Simulation summary

According to r2SCAN+rVV10, the reaction [C6H6N]* + GaCl3 → Cl* + [C6H6N]GaCl2 at a full inhibitor layer of aniline (bound by aniline + OH* → C6H6N* + H2O; 4.2 per nm²), less one molecule per cell, on amorphous HfO2 film surface with an areal OH density of 6.7/nm² (1.19 nm² cell) (remark: not checked against measurements; from a constrained structure, not a true saddle; one patch of a glass that a learned potential made) has a transition-state energy (relative to the separated reactants) of -0.59 eV and an activation barrier (from the adsorbed state) of 0.60 eV.
According to rev-vdW-DF2//r2SCAN+rVV10, an inhibitor layer of benzenethiol (bound by PhSH → C6H5S* + ½ H2) on bare W(110) (1.48 nm² cell) (remark: r2SCAN+rVV10 missed its lab check on layers' densities and losses) has a reaction energy per added molecule (from 0 to 0.7 per nm²) of -4.32 eV.
At the transition-state theory on ωB97M-V//r2SCAN+rVV10 level, the reaction Ru(EtCp)2 → RuC14H17* + H* (Ru(EtCp)2 = bis(ethylcyclopentadienyl)ruthenium) at a full inhibitor layer of butanethiol (bound by BuSH → C4H9S* + H*; 0.7 per nm²) on amorphous SiO2 after drying, with exposed, strained Si and a free OH coverage of 1.4 per nm² (1.45 nm² cell, gas at 10 Pa) (remark: not checked against measurements; from a constrained structure, not a true saddle; one patch of a glass that a learned potential made; the product can fall back, so it assumes a further step that takes 1 s; the slab has a lower form; with estimated vibrations) shows a log10 of the net rate per site in s⁻¹, ignoring competing reactions (150 °C) of -18.9, a log10 of the net rate per site in s⁻¹, ignoring competing reactions (250 °C) of -17.2 and a log10 of the net rate per site in s⁻¹, ignoring competing reactions (350 °C) of -17.0.
At the transition-state theory on rev-vdW-DF2//r2SCAN+rVV10 level, the reaction [C6H5N]H* + MoO2(acac)2 → [C6H5N]MoO2(acac)* + Hacac (MoO2(acac)2 = bis(acetylacetonato)dioxomolybdenum) at a full inhibitor layer of aniline (bound by aniline → C6H6N* + ½ H2; 4.5 per nm²), less one molecule per cell, on TiN(100) (clean surface) (1.78 nm² cell, gas at 10 Pa) (remark: not checked against measurements; from a constrained structure, not a true saddle; its electronic state is in doubt; the top may be a constrained point on the way into the layer; with estimated vibrations) shows a Arrhenius activation energy of the reaction from the adsorbed state (250 °C) of 0.66 eV, a log10 of the rate constant of the reaction from the adsorbed state in s⁻¹ (250 °C) of 5.7, a log10 of the reverse rate constant in s⁻¹ (250 °C) of 12.3 and a log10 of the reaction probability per collision (250 °C) of -6.6.